Hg3Cd3S2Te4 (Pm, #6) / HISS / computed widest gap near the Fermi level 0.516 eV / computed gap between filled and empty levels 0.516 eV
Pt5Ba8 (Amm2, #38), V(Ba)^0 defect (9-fold site), 26-atom supercell / DFT (PBEsol) / density of states within about 0.4 eV of the Fermi level 0.580 states/eV per atom
Lu2ZrO5 (Cmcm), (010) surface, 10.9 Å film / r²SCAN+D3(BJ)-ATM / electron affinity 3.10 eV
NiFrBr3 (P6_3/mmc, #194), Br(Ni)^0 defect, 30-atom supercell / r²SCAN+rVV10 / net spin moment of the cell 13 μB / largest spin moment on one atom 1.554 μB
wurtzite BeO (P63mc), In substituting for Be, 1 in 18 / PBEsol+D3(BJ) (remark: doubtful) / net spin moment of the cell 0.258 μB / largest spin moment on one atom 0.058 μB
Ca2Ni12P7 (P-6), Te substituting for P (9-fold site), 1 in 14 / DFT (PBEsol) (remark: doubtful: the average over energy may be far from the value at the Fermi level itself, and can even change the other way) / density of states within about 0.4 eV of the Fermi level 0.543 states/eV per atom
Al2PAs, (110) film, about 8 Å thick / SCAN+rVV10 / electron affinity 4.35 eV
Ta2CN(110) (Cmc2_1, #36), d_slab = 8.2 Å / mBEEF / density of states within about 0.2 eV of the Fermi level 0.374 states/eV per atom
GaAuCa2(010) (Amm2, #38), d_slab = 8.2 Å / r²SCAN+SOC / work function 3.04 eV
Rh3Ir5 (P4/mmm, #123) / MN15-L / density of states within about 0.4 eV of the Fermi level 1.062 states/eV per atom
CdPb4S5 (Immm, #71) / HSE06 hybrid DFT (remark: doubtful: it includes the strain energy of another functional's geometry) / formation energy -0.57 eV/atom
VRb2Cl3F(100) (Immm, #71), d_slab = 10.5 Å / HSE06 hybrid DFT (remark: not the ground state) / electron affinity 1.27 eV
Rh (Fm-3m), Si substituting for Rh, 1 in 27 / DFT-LDA / density of states within about 0.4 eV of the Fermi level 1.330 states/eV per atom
VMn2Ga (Fm-3m) / DFT (PBEsol) (remark: doubtful: two programs disagree under PBEsol) / refractive index at 589 nm 5.459 / extinction coefficient at 589 nm 4.010 / extinction coefficient at 193 nm 2.067
Ga4PdRh3Y2 (C222, #21), La(Y) defect, substitution level 1/6 / DFT (PBEsol) / density of states within about 0.4 eV of the Fermi level 0.556 states/eV per atom
AlCoF6 (R-3, #148) / DFT (PBEsol) / lowest optical phonon at the zone centre (negative if imaginary) 109.4 cm⁻¹
Fe4Co3 (R-3m), (0001) surface, 5.7 Å film / r²SCAN+rVV10 / density of states within about 0.2 eV of the Fermi level 0.322 states/eV per atom / largest spin moment on one atom 3.248 μB
Sc3Pt2Ag3 (P-62m) / MACE-MPA-0 (machine-learned potential) / shear modulus (Hill average) 34.38 GPa / Young's modulus (Hill average) 90.16 GPa / elastic constant C11 137.8 GPa / elastic constant C12 63.78 GPa / elastic constant C13 56.01 GPa / elastic constant C33 100.9 GPa
Zn7Ta (Fm-3m, #225), O(i)^0 defect, supercell size: 32 atoms, chemical potential limit: Ta-rich / OFR2 (remark: doubtful: it includes the strain energy of another functional's geometry) / formation energy -0.12 eV
AuHf4S8(001) (F-43m, #216), d_slab = 5.2 Å / HSE06 hybrid DFT / work function 3.75 eV
β-cristobalite SiO2 (I-42d), Fe substituting for Si, 1 in 8 / r²SCAN+rVV10 / net spin moment of the cell 4 μB / largest spin moment on one atom 3.084 μB
CuNi2Zr (I4/mmm, #139) / EAM (force field) / shear modulus (Hill average) 37.13 GPa / Young's modulus (Hill average) 101.3 GPa / elastic constant C11 146.8 GPa / elastic constant C12 92.98 GPa / elastic constant C13 129.1 GPa / elastic constant C33 180.2 GPa
AuLaBaTe3 (Cmcm, #63), La(Au)^0 defect, 36-atom host supercell, chemical potentials taken from the elemental phases / HSE06 hybrid DFT (remark: doubtful: it includes the strain energy of another functional's geometry) / formation energy 0.28 eV
Hf3Te (P1), Se substituting for Te, 1 in 8 / HSE06 hybrid DFT / substitution energy -0.69 eV